We ran r²SCAN+SOC on the (110) surface plane of CaMgAuIn [C2/m, monoclinic] (film 12.4 angstroms in thickness) and found that its calculated bandgap energy is 0.00 eV.